First-principles data

compound  space group  system  functional  result
Cd3BeS4  I-42m  -  AMSET without the carriers' screening of phonons (r²SCAN's bands fitted to HSE06's, with spin-orbit coupling)  polar optical phonon (POP) fraction of intrinsic hole scattering at 900 K 94 %; best-to-worst-axis S²σ ratio at 900 K from AMSET, at the hole concentration that maximises the best-axis S²σ 1.2; p-type PF_max (AMSET, best axis, 900 K) 15.8 μW/(cm K²); σ (p = 10¹⁹ cm⁻³, 900 K, AMSET) 6 S/cm; hole mobility at p = 10¹⁹ cm⁻³ and 900 K (AMSET) 4 cm2/V·s
Al4C2SeS  I-4  -  AMSET without the carriers' screening of phonons (r²SCAN's bands fitted to HSE06's, with spin-orbit coupling)  polar optical phonon (POP) fraction of intrinsic hole scattering at 900 K 91 %; best-to-worst-axis S²σ ratio at 900 K from AMSET, at the hole concentration that maximises the best-axis S²σ 1.0; p-type PF_max (AMSET, best axis, 900 K) 27.3 μW/(cm K²); σ (p = 10¹⁹ cm⁻³, 900 K, AMSET) 10 S/cm; hole mobility at p = 10¹⁹ cm⁻³ and 900 K (AMSET) 6 cm2/V·s
Ruddlesden–Popper Sr3Sn2O7  Cmc21  -  AMSET without the carriers' screening of phonons (r²SCAN's bands fitted to HSE06's, with spin-orbit coupling)  polar optical phonon (POP) fraction of intrinsic hole scattering at 900 K 98 %; best-to-worst-axis S²σ ratio at 900 K from AMSET, at the hole concentration that maximises the best-axis S²σ 2.5; p-type PF_max (AMSET, best axis, 900 K) 1.2 μW/(cm K²); σ (p = 10¹⁹ cm⁻³, 900 K, AMSET) 0.00 S/cm; hole mobility at p = 10¹⁹ cm⁻³ and 900 K (AMSET) 0.0 cm2/V·s
CaCd2O3  Cmcm  -  AMSET without the carriers' screening of phonons (r²SCAN's bands fitted to HSE06's, with spin-orbit coupling)  polar optical phonon (POP) fraction of intrinsic hole scattering at 900 K 99 %; best-to-worst-axis S²σ ratio at 900 K from AMSET, at the hole concentration that maximises the best-axis S²σ 45.4; p-type PF_max (AMSET, best axis, 900 K) 25.1 μW/(cm K²); σ (p = 10¹⁹ cm⁻³, 900 K, AMSET) 3 S/cm; hole mobility at p = 10¹⁹ cm⁻³ and 900 K (AMSET) 2 cm2/V·s
CuZn2AlTe4  I-42m  -  AMSET without the carriers' screening of phonons (r²SCAN's bands fitted to HSE06's, with spin-orbit coupling)  polar optical phonon (POP) fraction of intrinsic hole scattering at 900 K 92 %; best-to-worst-axis S²σ ratio at 900 K from AMSET, at the hole concentration that maximises the best-axis S²σ 1.1; p-type PF_max (AMSET, best axis, 900 K) 23.5 μW/(cm K²); σ (p = 10¹⁹ cm⁻³, 900 K, AMSET) 40 S/cm; hole mobility at p = 10¹⁹ cm⁻³ and 900 K (AMSET) 25 cm2/V·s
Li2MgGeO4  Pc  -  AMSET without the carriers' screening of phonons (r²SCAN's bands fitted to HSE06's, with spin-orbit coupling)  polar optical phonon (POP) fraction of intrinsic hole scattering at 900 K 80 %; best-to-worst-axis S²σ ratio at 900 K from AMSET, at the hole concentration that maximises the best-axis S²σ 2.4; p-type PF_max (AMSET, best axis, 900 K) 1.6 μW/(cm K²); σ (p = 10¹⁹ cm⁻³, 900 K, AMSET) 0.00 S/cm; hole mobility at p = 10¹⁹ cm⁻³ and 900 K (AMSET) 0.0 cm2/V·s
Ba2GeAs2  P21/c  -  AMSET without the carriers' screening of phonons (r²SCAN's bands fitted to HSE06's, with spin-orbit coupling)  polar optical phonon (POP) fraction of intrinsic hole scattering at 900 K 95 %; best-to-worst-axis S²σ ratio at 900 K from AMSET, at the hole concentration that maximises the best-axis S²σ 10.0; p-type PF_max (AMSET, best axis, 900 K) 7.2 μW/(cm K²); σ (p = 10¹⁹ cm⁻³, 900 K, AMSET) 6 S/cm; hole mobility at p = 10¹⁹ cm⁻³ and 900 K (AMSET) 4 cm2/V·s
La3AlS6  Cmc21  -  AMSET without the carriers' screening of phonons (r²SCAN's bands fitted to HSE06's, with spin-orbit coupling)  polar optical phonon (POP) fraction of intrinsic hole scattering at 900 K 92 %; best-to-worst-axis S²σ ratio at 900 K from AMSET, at the hole concentration that maximises the best-axis S²σ 18.2; p-type PF_max (AMSET, best axis, 900 K) 5.7 μW/(cm K²); σ (p = 10¹⁹ cm⁻³, 900 K, AMSET) 2 S/cm; hole mobility at p = 10¹⁹ cm⁻³ and 900 K (AMSET) 1 cm2/V·s
LaAgOTe  P4/nmm  -  AMSET without the carriers' screening of phonons (r²SCAN's bands fitted to HSE06's, with spin-orbit coupling)  polar optical phonon (POP) fraction of intrinsic hole scattering at 900 K 98 %; best-to-worst-axis S²σ ratio at 900 K from AMSET, at the hole concentration that maximises the best-axis S²σ 28.3; p-type PF_max (AMSET, best axis, 900 K) 8.0 μW/(cm K²); σ (p = 10¹⁹ cm⁻³, 900 K, AMSET) 10 S/cm; hole mobility at p = 10¹⁹ cm⁻³ and 900 K (AMSET) 6 cm2/V·s
rhombohedral Al4C3  R-3m  -  AMSET without the carriers' screening of phonons (r²SCAN's bands fitted to HSE06's, with spin-orbit coupling)  polar optical phonon (POP) fraction of intrinsic hole scattering at 900 K 86 %; best-to-worst-axis S²σ ratio at 900 K from AMSET, at the hole concentration that maximises the best-axis S²σ 5.6; p-type PF_max (AMSET, best axis, 900 K) 18.5 μW/(cm K²); σ (p = 10¹⁹ cm⁻³, 900 K, AMSET) 5 S/cm; hole mobility at p = 10¹⁹ cm⁻³ and 900 K (AMSET) 3 cm2/V·s
GeTe2  P21/c  temperature: 900, bands: hse06, carriers: holes, doping: 19  AMSET without the carriers' screening of phonons (r²SCAN's bands fitted to HSE06's, with spin-orbit coupling)  polar optical phonon (POP) fraction of intrinsic hole scattering at 900 K 75 %; polar optical phonon scattering rate of holes in the pure crystal at 900 K 177.9 per ps
Zn5In2S8  I-4m2  -  AMSET without the carriers' screening of phonons (r²SCAN's bands fitted to HSE06's, with spin-orbit coupling)  polar optical phonon (POP) fraction of intrinsic hole scattering at 900 K 95 %; best-to-worst-axis S²σ ratio at 900 K from AMSET, at the hole concentration that maximises the best-axis S²σ 1.0; p-type PF_max (AMSET, best axis, 900 K) 7.0 μW/(cm K²); σ (p = 10¹⁹ cm⁻³, 900 K, AMSET) 3 S/cm; hole mobility at p = 10¹⁹ cm⁻³ and 900 K (AMSET) 2 cm2/V·s
MgBeSi2P4  I-4  -  AMSET without the carriers' screening of phonons (r²SCAN's bands fitted to HSE06's, with spin-orbit coupling)  polar optical phonon (POP) fraction of intrinsic hole scattering at 900 K 81 %; best-to-worst-axis S²σ ratio at 900 K from AMSET, at the hole concentration that maximises the best-axis S²σ 1.1; p-type PF_max (AMSET, best axis, 900 K) 44.1 μW/(cm K²); σ (p = 10¹⁹ cm⁻³, 900 K, AMSET) 23 S/cm; hole mobility at p = 10¹⁹ cm⁻³ and 900 K (AMSET) 14 cm2/V·s
MgBeGe2As4  I-4  -  AMSET without the carriers' screening of phonons (r²SCAN's bands fitted to HSE06's, with spin-orbit coupling)  polar optical phonon (POP) fraction of intrinsic hole scattering at 900 K 84 %; best-to-worst-axis S²σ ratio at 900 K from AMSET, at the hole concentration that maximises the best-axis S²σ 1.0; p-type PF_max (AMSET, best axis, 900 K) 49.0 μW/(cm K²); σ (p = 10¹⁹ cm⁻³, 900 K, AMSET) 75 S/cm; hole mobility at p = 10¹⁹ cm⁻³ and 900 K (AMSET) 47 cm2/V·s
chalcopyrite MgGeP2  -  -  AMSET without the carriers' screening of phonons (r²SCAN's bands fitted to HSE06's, with spin-orbit coupling)  polar optical phonon (POP) fraction of intrinsic hole scattering at 900 K 88 %; best-to-worst-axis S²σ ratio at 900 K from AMSET, at the hole concentration that maximises the best-axis S²σ 1.1; p-type PF_max (AMSET, best axis, 900 K) 24.5 μW/(cm K²); σ (p = 10¹⁹ cm⁻³, 900 K, AMSET) 26 S/cm; hole mobility at p = 10¹⁹ cm⁻³ and 900 K (AMSET) 16 cm2/V·s
MgCdZn2Te4  I-42m  -  AMSET without the carriers' screening of phonons (r²SCAN's bands fitted to HSE06's, with spin-orbit coupling)  polar optical phonon (POP) fraction of intrinsic hole scattering at 900 K 93 %; best-to-worst-axis S²σ ratio at 900 K from AMSET, at the hole concentration that maximises the best-axis S²σ 1.1; p-type PF_max (AMSET, best axis, 900 K) 14.6 μW/(cm K²); σ (p = 10¹⁹ cm⁻³, 900 K, AMSET) 19 S/cm; hole mobility at p = 10¹⁹ cm⁻³ and 900 K (AMSET) 12 cm2/V·s
MgBeSi2As4  I-4  -  AMSET without the carriers' screening of phonons (r²SCAN's bands fitted to HSE06's, with spin-orbit coupling)  polar optical phonon (POP) fraction of intrinsic hole scattering at 900 K 84 %; best-to-worst-axis S²σ ratio at 900 K from AMSET, at the hole concentration that maximises the best-axis S²σ 1.0; p-type PF_max (AMSET, best axis, 900 K) 40.1 μW/(cm K²); σ (p = 10¹⁹ cm⁻³, 900 K, AMSET) 47 S/cm; hole mobility at p = 10¹⁹ cm⁻³ and 900 K (AMSET) 29 cm2/V·s
Zn2OS  I-42d  -  AMSET without the carriers' screening of phonons (r²SCAN's bands fitted to HSE06's, with spin-orbit coupling)  polar optical phonon (POP) fraction of intrinsic hole scattering at 900 K 94 %; best-to-worst-axis S²σ ratio at 900 K from AMSET, at the hole concentration that maximises the best-axis S²σ 1.4; p-type PF_max (AMSET, best axis, 900 K) 8.6 μW/(cm K²); σ (p = 10¹⁹ cm⁻³, 900 K, AMSET) 2 S/cm; hole mobility at p = 10¹⁹ cm⁻³ and 900 K (AMSET) 1 cm2/V·s
Sr2CaBN3  P4/mmm  -  AMSET without the carriers' screening of phonons (r²SCAN's bands fitted to HSE06's, with spin-orbit coupling)  polar optical phonon (POP) fraction of intrinsic hole scattering at 900 K 98 %; best-to-worst-axis S²σ ratio at 900 K from AMSET, at the hole concentration that maximises the best-axis S²σ 64.7; p-type PF_max (AMSET, best axis, 900 K) 5.8 μW/(cm K²); σ (p = 10¹⁹ cm⁻³, 900 K, AMSET) 3 S/cm; hole mobility at p = 10¹⁹ cm⁻³ and 900 K (AMSET) 2 cm2/V·s
Zn3Sn2O7  Cmc21  -  AMSET without the carriers' screening of phonons (r²SCAN's bands fitted to HSE06's, with spin-orbit coupling)  polar optical phonon (POP) fraction of intrinsic hole scattering at 900 K 99 %; best-to-worst-axis S²σ ratio at 900 K from AMSET, at the hole concentration that maximises the best-axis S²σ 1.2; p-type PF_max (AMSET, best axis, 900 K) 1.1 μW/(cm K²); σ (p = 10¹⁹ cm⁻³, 900 K, AMSET) 0.00 S/cm; hole mobility at p = 10¹⁹ cm⁻³ and 900 K (AMSET) 0.0 cm2/V·s
Bi3GaS6  Cmc21  -  AMSET without the carriers' screening of phonons (r²SCAN's bands fitted to HSE06's, with spin-orbit coupling)  polar optical phonon (POP) fraction of intrinsic hole scattering at 900 K 93 %; best-to-worst-axis S²σ ratio at 900 K from AMSET, at the hole concentration that maximises the best-axis S²σ 3.3; p-type PF_max (AMSET, best axis, 900 K) 7.7 μW/(cm K²); σ (p = 10¹⁹ cm⁻³, 900 K, AMSET) 1 S/cm; hole mobility at p = 10¹⁹ cm⁻³ and 900 K (AMSET) 1 cm2/V·s
GeBr2F2  C2/c  -  AMSET without the carriers' screening of phonons (r²SCAN's bands fitted to HSE06's, with spin-orbit coupling)  polar optical phonon (POP) fraction of intrinsic hole scattering at 900 K 85 %; best-to-worst-axis S²σ ratio at 900 K from AMSET, at the hole concentration that maximises the best-axis S²σ 7.1; p-type PF_max (AMSET, best axis, 900 K) 2.6 μW/(cm K²); σ (p = 10¹⁹ cm⁻³, 900 K, AMSET) 0.00 S/cm; hole mobility at p = 10¹⁹ cm⁻³ and 900 K (AMSET) 0.0 cm2/V·s
CdBe2Te3  Cc  -  AMSET without the carriers' screening of phonons (r²SCAN's bands fitted to HSE06's, with spin-orbit coupling)  polar optical phonon (POP) fraction of intrinsic hole scattering at 900 K 94 %; best-to-worst-axis S²σ ratio at 900 K from AMSET, at the hole concentration that maximises the best-axis S²σ 1.2; p-type PF_max (AMSET, best axis, 900 K) 17.3 μW/(cm K²); σ (p = 10¹⁹ cm⁻³, 900 K, AMSET) 31 S/cm; hole mobility at p = 10¹⁹ cm⁻³ and 900 K (AMSET) 19 cm2/V·s
SrCaTi2Ge2O10  P21  -  AMSET without the carriers' screening of phonons (r²SCAN's bands fitted to HSE06's, with spin-orbit coupling)  polar optical phonon (POP) fraction of intrinsic hole scattering at 900 K 98 %; best-to-worst-axis S²σ ratio at 900 K from AMSET, at the hole concentration that maximises the best-axis S²σ 5.5; p-type PF_max (AMSET, best axis, 900 K) 2.4 μW/(cm K²); σ (p = 10¹⁹ cm⁻³, 900 K, AMSET) 0.00 S/cm; hole mobility at p = 10¹⁹ cm⁻³ and 900 K (AMSET) 0.0 cm2/V·s